Calculated properties

[HSE06] Zn3Sb2 [P-1], (100) surface, 4.2 Å film: theoretical band gap E_g = 1.36 eV
[PBEsol+DMFT] MnIr3 [P-6m2], (11-20) surface, 4.0 Å film: theoretical band gap E_g = 0.00 eV
[PBEsol] Al6Ga2Co(1 0 0) surface [Immm], 8.2 Å thick: γ_surf = 1.26 J/m^2
[PBEsol] Cu7Ag2(1 1 0) surface [I4/mmm], 7.7 Å thick: γ_surf = 1.54 J/m^2
[LDA] CuTeSe(0 0 1) surface [P213], 12.6 Å thick: theoretical band gap E_g = 0.00 eV [lab value: bulk CuTeSe (phase not stated): band gap 0 eV (a metal, no gap)]
[LDA] MgAs2O6(11-20) surface [P-31m], 7.2 Å thick: theoretical band gap E_g = 1.92 eV
[PBEsol] FePS [P21/c], Mn substituting for Fe, 1 in 12 (remark: doubtful: the cell isn't fully relaxed): theoretical largest energy gap near the Fermi level = 0.346 eV, theoretical energy of the lowest unoccupied state relative to the highest occupied state = 0.046 eV [lab value: undoped FePS (arsenopyrite type, P21/c): band gap 0.25 eV (ceramic, thermal gap, from data above 500 K, resistivity versus temperature)]
[r2SCAN] Nb5C2(0 0 1) surface [C2/c], 13.6 Å thick: mean nearest-neighbor separation = 2.163 Å, extent of the slab's atomic coordinates along the surface normal = 12.04 Å, minimum interatomic distance = 2.102 Å
[PET-MAD-S 1.6 (machine-learned potential)] ordered LaPd2Ga0.5Al1.5 [C222], neutral point defect V_Pd (site 1 of 3), 30-atom host supercell, chemical potentials taken from the elemental phases (remark: doubtful: it relaxed to a cell whose proportions differ from the given one's by over 8%): defect formation energy = 1.84 eV
[MGGAC] SnMgAt4 [C2/m], two-dimensional crystal, 1 monolayer: ionisation energy = 5.51 eV
[r2SCAN] TlHBr2(1 0 0) surface [I4/mcm], 7.3 Å thick: E_vac − E_CBM = 3.07 eV
[PET-OMat-S (machine-learned potential)] MgZrSb [I4/mmm]: lowest q = 0 optical phonon frequency ν_opt (minus sign if imaginary) = 87.86 cm⁻¹
[HSE06] PtNiAgO4 [Imma], neutral point defect V_Ag, 28-site supercell: D(E) averaged from about 0.4 eV below to about 0.4 eV above E_F = 0.162 states/eV per atom, degree of spin polarisation around E_F = 77.05 %, net μ_spin per cell = 3 μ_B, maximum site-projected spin moment = 1.068 μ_B
[r2SCAN] Y6C2N [C2/m]: a = 15.88 Å, b = 3.586 Å, cell length c = 7.316 Å, ρ_calc = 4.720 g cm⁻³, mean nearest-neighbor separation = 2.451 Å, lattice parameter β (conventional cell) = 105.1 °
[optB88-vdW] Ni4Rh(1 0 1) surface [I4/m], 9.0 Å thick (remark: doubtful: it includes the strain energy of another functional's geometry): γ_surf = 2.80 J/m^2
[PBEsol+U] VNbO5(0 1 0) surface [P21/m], 3.7 Å thick (remark: doubtful: it includes the strain energy of another functional's geometry): γ_surf = 0.64 J/m^2
[HSE06] SnPd7Ge2(1 0 0) surface [I4/mmm], 8.0 Å thick: theoretical band gap E_g = 0.00 eV
[r2SCAN+SOC] MoNbTaP3 [Cm]: D(E) averaged from about 0.4 eV below to about 0.4 eV above E_F = 0.373 states/eV per atom
[r2SCAN+SOC] Ba2Ca2SbBiS [I4mm], point defect Se_S, substituted fraction x = 1/5 (remark: doubtful: it includes the strain energy of another functional's geometry): ΔE_sub = 0.77 eV
[MACE-MPA-0 (machine-learned potential)] Sr2BaTe2S [C2/c]: isotropic shear modulus μ (Hill approximation) = 22.31 GPa, Young's modulus (Voigt–Reuss–Hill average) = 55.50 GPa, max. Γ phonon freq. (computed cell) = 191.7 cm⁻¹, enthalpy of mixing ΔH_mix from the C2/c end members BaSr2S3 and BaSr2Te3 = 30.53 meV/atom, Poisson's ratio ν_H in the Hill approximation = 0.244, longitudinal acoustic velocity (polycrystalline average) = 3.821 km/s
[r2SCAN+SOC] Sc10In3Sb3 [P-62m], neutral Sb vacancy, 32-atom cell, from the pure elements: defect formation energy = 4.13 eV
[LDA] PbBaCl4(1 0 1) surface [P4/mmm], 16.3 Å thick: theoretical band gap E_g = 3.02 eV
[HISS] MgAu6Zn5 [Immm], (001) surface, 13.1 Å film: D(E) averaged from about 0.2 eV below to about 0.2 eV above E_F = 0.225 states/eV per atom
[r2SCAN+rVV10] In4PdSr [P21/m], point defect Ni_Pd, substituted fraction x = 1/4: ΔE_sub = 0.93 eV